Simulation summary

r2SCAN+U predicts that LaFeIrO6 in P312 has a principal EFG component V_zz at the La site of -6.94 ×10²¹ V/m², a La-site field-gradient asymmetry parameter of 0.00, a magnitude of e²qQ/h at the La site of 34.6 MHz, a highest-frequency La NQR line of 7.41 MHz, a principal EFG component V_zz at the Fe site of 1.95 ×10²¹ V/m² and a Fe-site field-gradient asymmetry parameter of 0.00.